With r2SCAN, we obtain for a (21-30) slab of wurtzite zinc selenide a surface energy of 0.4 J/m². In experiments on ZnSe (F-43m), the surface energy is 0.6 J/m² ((110) face, fracture energy, fracture experiments). Calculations on a (310) slab of Be2 Ga1 Hf2 (space group P4/mbm, #127) with r2SCAN yield a surface energy of 2.3 J/m². Calculations on a (22-1) slab of C2 La1 O6 Tl1 (space group C2/c, #15) with r²SCAN+rVV10 yield a surface energy of 0.5 J/m². With r2SCAN, we obtain for the (130) surface of HfZr4TiSi4 (space group P4/m) a surface energy of 2.1 J/m². With r2SCAN, we obtain for a (100) slab of Rh4 Sr1 Zn8 (space group I4/mmm, #139) a surface energy of 1.2 J/m². With r2SCAN, we obtain for a (101) slab of Mo1 Sc1 Si1 (space group Pnma, #62) a surface energy of 1.9 J/m². Calculations on a (01-13) slab of Se2 Te1 Zn3 (space group P3m1, #156) with r²SCAN+rVV10 yield a surface energy of 0.5 J/m². With r2SCAN, we obtain for a (100) slab of Ge1 Mn1 O4 Zn1 (space group Pnma, #62) a surface energy of 0.8 J/m². Calculations on the (100) surface of PdN6O14 (space group P21/c) with r²SCAN+rVV10 yield a surface energy of 0.1 J/m². With r2SCAN, we obtain for a (111) slab of Au32 S15 Te1 (space group P-43m, #215) a surface energy of 0.6 J/m². With r2SCAN, we obtain for the (061) surface of TaMoB (space group Cmcm) a surface energy of 3.5 J/m². Calculations on the (001) surface of Nd3SbO7 (space group Cmcm) with r2SCAN yield a surface energy of 1.3 J/m². With r²SCAN+rVV10, we obtain for the (0001) surface of Sn5Te6 (space group R-3m) a surface energy of 0.2 J/m². With r2SCAN, we obtain for a (310) slab of Cu2 Mg1 Y2 (space group P4/mbm, #127) a surface energy of 1.2 J/m². With r²SCAN+rVV10, we obtain for a (001) slab of Mo1 Ta2 (space group I4/mmm, #139) a surface energy of 3.2 J/m². With r2SCAN, we obtain for a (012) slab of Al1 Er2 (space group Pnma, #62) (remark: perhaps lowered by a distortion) a surface energy of 1.3 J/m². With r²SCAN+D4, we obtain for a (0001) slab of hexagonal GST124 (space group R-3m, #166) a surface energy of 0.1 J/m². With r2SCAN, we obtain for a (210) slab of Ni3 O8 Sb1 Zn2 (space group P4_332, #212) a surface energy of 1.5 J/m². Calculations on a (011) slab of Ga15 Ge8 S8 Tl1 (space group C2, #5) with r2SCAN yield a surface energy of 0.7 J/m². Calculations on a (20-1) slab of Pt5 Rh7 (space group C2/m, #12) with r2SCAN yield a surface energy of 2.0 J/m². Calculations on a (221) slab of L12 Mn3Sb with r2SCAN yield a surface energy of 1.1 J/m². With r2SCAN, we obtain for a (11-20) slab of Ba1 Pt5 (space group P6/mmm, #191) a surface energy of 1.5 J/m². With r2SCAN, we obtain for a (001) slab of Li4 Np1 O5 (space group I4/m, #87) a surface energy of 0.7 J/m². With r2SCAN, we obtain for the (1-10) surface of Y15Ag16BiSe32 (space group P1) (remark: perhaps lowered by a distortion) a surface energy of 0.6 J/m².